Compound; Space group; Functional; Result
Ga5 La1 Rh1; P4/mmm; DFT-r2SCAN; "field gradient Vzz (La) -1.33 ×10²¹ V/m²; field gradient's asymmetry (La) 0.00; quadrupole coupling size (La) 6.65 MHz; highest NQR line (La) 1.42 MHz; field gradient Vzz (Rh) -1.08 ×10²¹ V/m²; field gradient's asymmetry (Rh) 0.00"
C6H12O; Pc; r2SCAN+rVV10; "energy above hull 66 meV/atom; cohesive energy 4.33 eV/atom; density 1.18 g/cm³"
Hf7 O16 Sr2; R-3; GW (G₀W₀@r2SCAN); "calculated least direct gap 6.90 eV; quasiparticle weight at valence top 0.77; quasiparticle weight at conduction bottom 0.84; calculated band gap with spin-orbit coupling 6.68 eV; calculated least direct gap with spin-orbit coupling 6.89 eV"
B2 La3 N3 Rh2; I4/mmm; DFT-r2SCAN; mean interband ε2 from 800 to 2500 nm 3.5
Cl6 Sr1 Zn2; C2/c; r2SCAN+rVV10; "mean Bader charge (Sr) 1.65 e; mean Bader charge (Zn) 1.18 e; mean Bader charge (Cl) -0.67 e"
Mn1 Rh2 Se2 Te2; C2/m; DFT-r2SCAN; "elastic constant (C11) 112 GPa; elastic constant (C12) 38.8 GPa; elastic constant (C13) 44.2 GPa; elastic constant (C22) 138 GPa; elastic constant (C23) 63.7 GPa; elastic constant (C33) 110 GPa"
SrAc3Fe4O12; Amm2; r2SCAN+U; "mean Bader basin volume (Sr) 15.9 Å³; mean Bader basin volume (Fe) 7.1 Å³; mean Bader basin volume (Ac) 19.7 Å³; mean Bader basin volume (O) 12.1 Å³"
Sc8 Te1; P-62m; DFT-r2SCAN; "nearest neighbours (Sc–Te) 2.96 Å; nearest neighbours (Sc–Sc) 3.08 Å"
Al2 Ca1 Ni2; P4/nmm; DFT-r2SCAN; "interband ε2 (3 eV) 7.8; interband ε2 (5 eV) 4.6"
Co1 Nb2 Si2; C2/m; DFT-r2SCAN; elastic constant (C46) 1.5 GPa
O12 Sb4 V1; P1; r2SCAN+U shifted to the HSE06 gap; "refractive index at long wavelengths 2.05; electronic permittivity 4.21; refractive index at 589 nm 2.12; birefringence at long wavelengths 0.085; birefringence at 589 nm 0.101; Abbe number 19"
Fe1 Np1 O4; P21/c; r2SCAN+U; "mean Bader charge (Fe) 1.58 e; mean Bader charge (Np) 2.85 e; mean Bader charge (O) -1.11 e"